Simulation summary

Within r2SCAN, the (110) facet of Nb5Sb4 (I4/m) (terminated by Sb over Nb) is found to have an outer atoms move out from slab middle (Sb) of 0.02 Å.
Within r2SCAN, the (21-30) surface of AgAlO2 (P63/mmc) (ending in AgO2 over 2 Al) is found to have an outer atoms move out from slab middle (Ag) of 0.10 Å and an outer atoms move out from slab middle (O) of -0.01 Å.
The (011) facet of SnScAgS4 (Imma) (terminated by half a layer of Sn over Ag) was studied in r2SCAN, where its outer atoms move out from slab middle (Sn) equals -0.05 Å.
Within r2SCAN, the (112) facet of In4Ba (I4/mmm) (terminated by In over BaIn2) is found to have an outer atoms move out from slab middle (In) of -0.20 Å.
The (130) facet of CoFe5 (Cmmm) (terminated by half a layer of Fe2Co over 3 Fe) was studied in r2SCAN, where its outer atoms move out from slab middle (Fe) equals -0.03 Å and its outer atoms move out from slab middle (Co) equals -0.12 Å.
Within r2SCAN+rVV10, the (021) facet of C10H14CdN4O4 (P-1) (terminated by N over H) is found to have an outer atoms move out from slab middle (N) of -0.18 Å.
The (01-12) facet of Ru4Zr3Sb (R-3m) (terminated by half a layer of Zr over 2 Ru) was studied in r2SCAN, where its outer atoms move out from slab middle (Zr) equals -0.21 Å.
The (001) facet of AgPd2Ca3 (P4/mmm) (terminated by half a layer of Ag over Ca) was studied in r2SCAN, where its outer atoms move out from slab middle (Ag) equals -0.05 Å.
Within r2SCAN, the (001) facet of PtRhNb2 (I4/mmm) (terminated by half a layer of RhPt over 2 Nb) is found to have an outer atoms move out from slab middle (Rh) of -0.21 Å and an outer atoms move out from slab middle (Pt) of -0.17 Å.
Within r2SCAN, the (10-10) facet of AuTbGe (P63mc) (terminated by half a layer of Tb over AuGe) is found to have an outer atoms move out from slab middle (Tb) of -0.42 Å.
The (010) facet of SeO2 (selenium dioxide) (P212121) (terminated by Se over O) was studied in r2SCAN+rVV10, where its outer atoms move out from slab middle (Se) equals -0.08 Å.
Within r2SCAN, the (103) facet of Au2NpSi2 (I4/mmm) (terminated by Au over Si) is found to have an outer atoms move out from slab middle (Au) of -0.32 Å.
The (001) facet of AlInMnSe4 (I-4) (terminated by half a layer of Al over 2 Se) was studied in r2SCAN+rVV10, where its outer atoms move out from slab middle (Al) equals -2.71 Å.
Within r2SCAN, the (311) facet of WN2 (tungsten dinitride) (Fd-3m) (terminated by half a layer of N over W) is found to have an outer atoms move out from slab middle (N) of -3.33 Å.
The (100) facet of SnNi4Sc (F-43m) (terminated by half a layer of Sc over 2 Ni) was studied in r2SCAN, where its outer atoms move out from slab middle (Sc) equals -0.36 Å.
Within r2SCAN, the (110) facet of InAu2Zr2 (P4/mbm) (terminated by half a layer of In over Zr) is found to have an outer atoms move out from slab middle (In) of -0.05 Å.
Within r2SCAN, the (101) facet of Cu2PSe4 (I-42m) (terminated by Se over Cu) is found to have an outer atoms move out from slab middle (Se) of 0.09 Å.
The (131) facet of YGe3 (Cmcm) (terminated by 2 Ge over Ge) was studied in r2SCAN, where its outer atoms move out from slab middle (Ge) equals -0.17 Å.
Within r2SCAN, the (100) facet of RbBF4 (rubidium tetrafluoroborate) (Pnma) (terminated by F (out of 3 F) over B, 2 F (out of 3 F) and F) is found to have an outer atoms move out from slab middle (F) of -0.71 Å.
Within r2SCAN+rVV10, the (01-1) facet of Au2Sb3Xe2F19 (P-1) (terminated by half a layer of F over F, half a layer of F and Sb) is found to have an outer atoms move out from slab middle (F) of -0.03 Å.
The (101) surface of SrCu2(SeO3)2Cl2 (P21) (ending in CuCl over SeO) was studied in r2SCAN, where its outer atoms move out from slab middle (Cu) equals -0.76 Å and its outer atoms move out from slab middle (Cl) equals -0.11 Å.
The (100) surface of C10H18Cu2N4O10 (P-1) (ending in H (out of CuH2C) over H (out of HO2), N (out of NH), H (out of NH), 2 O (out of HO2), CuHC (out of CuH2C) and H) was studied in r2SCAN+rVV10, where its outer atoms move out from slab middle (H) equals -0.26 Å.
Within r2SCAN, the (10-10) facet of InRhU (P-62m) (terminated by U over Rh) is found to have an outer atoms move out from slab middle (U) of -0.26 Å.
Within r2SCAN, the (210) facet of AgBF4 (silver(I) tetrafluoroborate) (Pnma) (terminated by F over F, F and AgBF) is found to have an outer atoms move out from slab middle (F) of 0.18 Å.